Co7AlO12 (R-3)
functional: hybrid DFT (HSE06)
calculated energy gap: 3.66 eV

RbCu2TaSe4 (Ama2)
functional: hybrid DFT (HSE06)
calculated energy gap: 2.60 eV

Al3SbTe2Se (Pca21)
functional: hybrid DFT (HSE06)
calculated energy gap: 2.51 eV

NaLa5S8 (I-4)
functional: hybrid DFT (HSE06)
calculated energy gap: 2.82 eV